Computed values

Crystal; Space group; System; Method; Remark; Result
first transition state in the aqueous oxidation of the Si-H bond of Si(SiH3)3-H (a cluster model of silicon) by HO2⁻; -; "2 further explicit waters, etchant at 1 mol/L, multistep oxidation; at this point: Si-O forms"; B3LYP-D4/C-PCM; -; "Si(central)–H(leaving) bond length 1.543 angstrom; modulus of the imaginary frequency ωi 67 cm^-1; interatomic distance r(Si-O) for the developing bond 2.228 angstrom; angle between the incoming and leaving groups at the reaction center 177 degrees"
α-In2Se3-type monolayer Al2SSe2 (S-Al-Se-Al-Se, bottom to top); -; the polar form is the one with its fourfold metal below, uniform polarization reversal at fixed lattice, starting with the fourfold metal below and sixfold above, s is the path length over all atoms; r²SCAN+rVV10; not checked against measurements; electrostatic potential jump across the slab at s = 4.66 Å, top minus bottom vacuum 2.10 V
In-Ga-Zn oxide (amorphous, 1:3:2 metal atomic ratio); -; "O atom (bonded to 1 Ga and 2 Zn; 2.60 Å from the defect) at interstitial H (charge -1; as a hydroxyl; nearest metals Ga at 2.4 Å, Ga at 2.7 Å, Ga at 2.7 Å, Zn at 2.7 Å and Zn at 2.7 Å)"; LAK on r²SCAN geometries; "such values missed their lab check; a learned potential made the glass; metals trap two of the electrons, and in HSE06 such forms are almost never as stable as charge +1; includes a lasting rearrangement of the glass"; electric quadrupole coupling constant C_Q of the O-17 nucleus 4.49 MHz
ordered Hf0.5Zr0.5O2; P-1; Co_{Hf} defect, an ordered alloy, in the growth that favours it most, with chemical potentials relative to the elements of -1.77 eV for Co and -9.21 eV for Hf; r²SCAN with HSE06 band edges; "the defect may not keep this charge in a larger cell; an unsure finite-size correction; not checked against measurements"; "formation energy at the VBM for charge state -4 17.65 eV; formation energy at the VBM for charge state -5 23.41 eV"
inward O diffusion at the ε-TaN(10-11) surface with N termination; -; 1.2 O atoms/nm², from its most stable site up to 2.15 Å deep to that 2.15 to 4.3 Å deep; BEEF-vdW on rescaled rev-vdW-DF2 geometries; "not checked against measurements; metastable, as a structure with a displaced host atom lies lower; a lower minimum on the outer side makes the barrier from there higher; the saddle leads to a state with a displaced host atom; not the effective barrier, as the route passes a lower minimum that would trap the atom"; energy of the saddle point relative to the starting site, without zero-point energy 1.04 eV
OH/H-terminated Si(100)-(2×1) (one of each per dimer, all OH on the same side of the dimer row); -; "reaction O-H* + O-SiH3* → (O)2SiH2* + H2 (later ligand exchange; following O-H* + SiH3(NiPr2) → O-SiH3* + HNiPr2; the grafted Si is bonded to one O of the surface), 1.18 nm² cell"; r²SCAN+rVV10; "this method missed its lab check on barriers; may be largely strain"; "energy barrier 1.60 eV; reverse barrier from the adsorbed products 2.24 eV"
F-43m AlP host with sulfur incorporated at 1.56% of the phosphorus lattice positions (3.8×10²⁰ cm⁻³); -; periodic array of neutral dopants, at the undoped r2SCAN lattice, no spin-orbit coupling; LAK on r²SCAN geometries; the same calculation in HSE06 missed its lab check; calculated doping-induced band gap change between the host-like band edges -0.006 eV
surface reaction CH3OH(ads) → CH3O(ads) + H(ads) on Mo(110) precovered with 2.3 ethylcyclopentadienyl groups per nm²; -; 1.75 nm² cell; r²SCAN+rVV10//rev-vdW-DF2; "the same calculation in rev-vdW-DF2 missed its lab check on clean surfaces' barriers; it binds differently on the clean surface; the clean surface's cell may differ in width"; change in transition-state energy from the clean surface, with both energies relative to the gas 0.51 eV
α-Al2O3; R-3c; (Cl_{O}–C_{O}) defect complex, charge 0, spin 1/2, about C1 symmetry, nucleus: Al with 5 O at 1.78 to 2.03 Å and 1 Cl at 2.28 Å, 4.86 Å from the atom with the most spin; DD-PBE0 on HSE06 geometries; -; local spin population from Voronoi analysis 0.013 electrons
Si vacancy near the SiO2/relaxed Si0.25Ge0.75(001) interface; -; 2.4 Å into the Si0.25Ge0.75 from interface 1, at a site bonded to 2 Ge + 2 Si; hybrid DFT (HSE06); "one site in one model; includes a wider rearrangement of the stack; not converged with the cell's size; this method missed its lab check"; "thermodynamic charge transition level ε(-1/-2) referenced to the Si0.25Ge0.75 valence band maximum 0.52 eV; depth of the (-1/-2) level below the Si0.25Ge0.75 conduction band minimum 0.31 eV; E(-1/-2) − EV, with EV of amorphous SiO2 4.87 eV; thermodynamic transition level (-1/-2), energy below the conduction band minimum of amorphous SiO2 2.60 eV"
Sb2Te3; -; primary Sb recoil, tetradymite structure, bonded to 6 Te, 140-atom cell at 0 K, at r2SCAN+rVV10's lattice, kicked along [-0.38 -0.62 1 0.15], 31° from pointing at a bonded neighbour, on a line that passes 1.5 Å from the Te atom 2.6 Å ahead, one trajectory after a recoil of 7.57 eV; PBEsol on r²SCAN geometries; not checked against measurements; highest potential energy of any trajectory frame, referenced to the ideal crystal 5.08 eV
cubic AlCo; Pm-3m; in tension along [110], other stresses relaxed; RPBE; past the first instability in r2SCAN; "true tensile stress σ at ε = 12.5% 25.7 GPa; true tensile stress σ at ε = 15% 28.3 GPa; true tensile stress σ at ε = 17.5% 30.2 GPa; true tensile stress σ at ε = 20% 31.5 GPa; true tensile stress σ at ε = 22.5% 32.3 GPa; true tensile stress σ at ε = 25% 32.6 GPa"
In-Ga-Zn oxide (amorphous, 3:2:1 metal atomic ratio); -; "Zn atom (bonded to 4 O; 1.88 Å from the defect) at an O vacancy with one H 6.8 Å away (charge +1; as H on metal; the missing O was bonded to 2 In, 1 Ga and 1 Zn; the metals nearest to the vacant site are Zn at 1.9 Å, In at 1.9 Å, Ga at 2.3 Å, In at 2.5 Å and In at 3.4 Å)"; HSE06 on r²SCAN geometries; "such values missed their lab check; a learned potential made the glass; includes a lasting rearrangement of the glass"; ⁶⁷Zn NMR quadrupolar coupling parameter C_Q 30.2 MHz
gas-phase ligand-exchange reaction WO2Cl2 + GeH4 → WH(O)2Cl + GeH3Cl; -; -; ωB97X-D3(BJ); -; "r(W–H) for the bond formed in the first product 1.72 angstrom; Mayer bond order of the new W-H bond in the first product 0.97; W Hirshfeld charge (first product) 0.77 e; r_Ge–Cl (new bond in product 2) 2.15 angstrom; second-product Mayer bond order for the newly created Ge–Cl bond 1.01; q(Ge) (Hirshfeld, second product) 0.33 e"
Ruddlesden-Popper-type Sr4Ti3O10 with calcium substituting for 1 of the strontium atoms in 2 formula units; -; stress-free, space group P1; r²SCAN+rVV10; not checked against measurements; "effective coordination number (ECN) of calcium 7.2; max. Ca displacement from ideal site 0.17 angstrom; average Ti–ligand bond length 1.950 angstrom; length of the shortest bond to any titanium atom 1.903 angstrom; effective coordination number (ECN) of titanium 6; max. Ti displacement from ideal site 0.10 angstrom"
reaction Al(CH3CH(CH2)CH3)3Cl* + Ni(tmeda)Cl* → Ni(CH3CH(CH2)CH3)(tmeda)Cl* + Al(CH3CH(CH2)CH3)2Cl* on Al-terminated NiAl(100); -; tmeda: tetramethylethylenediamine; harmonic transition-state theory on optB88-vdW//rev-vdW-DF2; "the same calculation in rev-vdW-DF2 missed its lab check on barriers; close to its periodic image, so may depend on the cell's size; only an estimate, as no saddle converged"; "log10 of the forward reaction rate per site in s⁻¹ at unit coverages and 200 °C -16.2; log10 of the forward reaction rate per site in s⁻¹ at unit coverages and 300 °C -11.2; log10 of the forward reaction rate per site in s⁻¹ at unit coverages and 400 °C -7.6; log10 kb (s⁻¹ per site, unit coverages) at 300 °C 6.6"